DFT results

r²SCAN gives Rh$_5$Zn$_3$ (#65) an average volume per atom of 13.6 Å³/atom.

r²SCAN gives Ba4PtAg2 (C2/m) an average volume per atom of 40.0 Å³/atom.

r²SCAN predicts that La$_5$Gd$_3$O$_{12}$ (#1) has an average volume per atom of 17.4 Å³/atom.

r2SCAN+U gives CoInGaO$_4$ (#74) an average volume per atom of 11.4 Å³/atom.

r²SCAN predicts that Ti12CoAl3 (P4/mmm) has an average volume per atom of 16.2 Å³/atom.

r²SCAN gives Zr$_4$Al$_{11}$Si (#47) an average volume per atom of 17.0 Å³/atom.

r2SCAN+rVV10 predicts that Cs$_3$LiI$_4$ (#63) has an average volume per atom of 49.1 Å³/atom.

r²SCAN gives Ta$_2$Fe$_7$ (#69) an average volume per atom of 12.9 Å³/atom.

r²SCAN gives Cs$_2$AuF$_6$ (#12) an average volume per atom of 19.2 Å³/atom.

r²SCAN gives V$_3$Mn$_4$Si (#166) an average volume per atom of 13.1 Å³/atom.

r2SCAN+rVV10 predicts that Cs$_3$RbTl$_2$I$_6$ (#12) has an average volume per atom of 49.9 Å³/atom.

r²SCAN gives Nb$_2$VSb (#40) an average volume per atom of 17.3 Å³/atom.